We ran r2SCAN+rVV10 on the (110) surface of chalcopyrite MgGeSb2 and found that its γ_surf is 0.6 J m⁻².
We ran r²SCAN on YFe5B2 (P4/mmm) (remark: the magnetic order is undecided) and found that its max. atomic moment is 2.57 Bohr magnetons, its μ0M is 0.30 T, its magnitude of the spin polarisation P at the Fermi energy is 12 % and its energy gain of the FM state over the most stable alternative spin configuration is -3 meV per magnetic atom.